Calculated properties

compound; symmetry; theory; remark; degree of spin polarisation around EF [%]
VIrCoAl; No. 216; DFT (r2SCAN); doubtful: the average over energy may be far from the value at the Fermi level itself, and can even change the other way; 91.08